DFT results

r²SCAN + SOC run on Na4OAt2 (space group I4/mmm, tetragonal) finished: r2SCAN gap with the coupling = 2.22 eV
DFT-r2SCAN run on Fe10AlB3 (space group Fm-3m) finished: mean Bader basin volume (Fe) = 11.6 Å³, mean Bader basin volume (Al) = 8.3 Å³, mean Bader basin volume (B) = 8.9 Å³
DFT-r2SCAN run on Sc2Ir5InB2 (space group P4/mbm, tetragonal) finished: unscreened plasma energy of free electrons = 1.64 eV, least unscreened plasma energy over polarisations = 1.17 eV, lowest plasmon = 20.32 eV, sunlight absorbed by an opaque piece = 49 %, daylight through a 10 nm film = 19 %, width of hyperbolic range = 0.00 eV
DFT-r2SCAN run on AgIn (space group P21/m) finished: elastic constant (C11) = 67.9 GPa, elastic constant (C12) = 53.7 GPa, elastic constant (C13) = 49.4 GPa, elastic constant (C22) = 101 GPa, elastic constant (C23) = 61.1 GPa, elastic constant (C33) = 119 GPa
DFT-r2SCAN run on ZrVMn4 (space group R3m, rhombohedral) finished: absorption of a small sphere in water (400 to 700 nm) = 13 μm²/μm³, absorption of a small sphere in water (700 to 1350 nm) = 4.5 μm²/μm³
DFT-HSE06 run on Ca2AlTiO6 (space group C2/m, monoclinic) finished: calculated gap of one spin = 5.28 eV
DFT-r2SCAN run on KNa3Zn2Ge2 (space group Pm, monoclinic) finished: states at the Fermi level = 0.022 per eV per atom
DFT-r2SCAN run on ordered Sr0.25Ca0.75Zn2 (space group P3m1, trigonal) finished: interband ε2 (0.5 eV) = 77, interband ε2 (0.75 eV) = 41, interband ε2 (1 eV) = 38, interband ε2 (1.25 eV) = 39, interband ε2 (1.5 eV) = 27, interband ε2 (2 eV) = 17
DFT-r2SCAN run on Zr2GaN (space group P63/mmc, hexagonal) finished: plasma frequency = 3.93 eV, rms Fermi velocity = 5.36 ×10⁵ m/s, resistivity times mean free path = 18.0 ×10⁻¹⁶ Ω m², lowest plasma frequency = 3.42 eV, highest plasma frequency = 4.16 eV, resistivity times mean free path along best axis = 17.2 ×10⁻¹⁶ Ω m²
DFT-HSE06 run on Li3Pb2PaS6 (space group C2/m, monoclinic) finished: calculated band gap = 2.4 eV
DFT-HSE06 run on VPtSi (space group Pnma, orthorhombic) finished: calculated band gap = 0.4 eV
DFT-r2SCAN run on Ti2As (space group Pnma) finished: reflectance (450 nm) = 49 %, reflectance (550 nm) = 50 %, reflectance (633 nm) = 52 %, reflectance (650 nm) = 52 %
r²SCAN+rVV10 run on layered double perovskite Cs4CuSb2Cl12 finished: distance to the next valence band of its spin = 0.01 eV
r²SCAN+rVV10 run on BaVTe3 (space group Cmc21, orthorhombic) finished: magnetisation = 0.079 T, spin polarisation at Fermi level = 67 %
DFT-r2SCAN run on Ti4Nb4Mo (space group I4/mmm, tetragonal) finished: electrons per atom (filled shells, Ti 3d) = 2.8, band centre from the Fermi level (filled shells, Ti 3d) = -1.29 eV, electrons per atom (filled shells, Nb 4d) = 4.4, band centre from the Fermi level (filled shells, Nb 4d) = -1.67 eV, electrons per atom (filled shells, Mo 4d) = 5.5, band centre from the Fermi level (filled shells, Mo 4d) = -1.77 eV
DFT-r2SCAN run on TaPt5Cu2 (space group I4/mmm, tetragonal) finished: states at the Fermi level = 0.35 per eV per atom
r²SCAN+rVV10 run on FrCeCdSe3 (space group Cmcm, orthorhombic) finished: sizes of spin moments (with spin-orbit coupling, Ce) = 1.01 μB
r²SCAN+U run on K3NaNi2Cl9 (space group P-3m1, trigonal) finished: nearest neighbours (Ni–Cl) = 2.31 Å, nearest neighbours (Na–Cl) = 2.65 Å, nearest neighbours (K–Cl) = 3.43 Å
r²SCAN+U+rVV10 run on KFe2Br8 (space group C2/m, monoclinic) finished: electrons per atom (filled shells, K 3p) = 6.0, band centre from the valence band top (filled shells, K 3p) = -11.98 eV, electrons per atom (filled shells, Fe 3d) = 6.0, band centre from the valence band top (filled shells, Fe 3d) = -5.34 eV, electrons per atom (filled shells, Br 4p) = 5.4, band centre from the valence band top (filled shells, Br 4p) = -1.41 eV
r²SCAN+U run on BaLaNiO4 (space group I4mm, tetragonal) finished: wavelength (dip in reflectance) = 500 nm, reflectance (dip in reflectance) = 11 %
DFT-r2SCAN run on LaIrP2 (space group R-3m, rhombohedral) finished: states at the Fermi level = 0.007 per eV per atom
r²SCAN + SOC run on Rb8As2Te (space group Immm, orthorhombic) finished: valence spin splitting = 0.00 meV, valence spin splitting coefficient α = 0.00 eV Å, conduction spin splitting = 0.00 meV, conduction spin splitting coefficient α = 0.00 eV Å
DFT-r2SCAN run on Hf3TiSb2 (space group Immm) finished: calculated band gap with spin-orbit coupling = 0.00 eV
DFT-r2SCAN run on Ra2Cr2OSe2F2 (space group I4/mmm) finished: volume = 20 Å³ per atom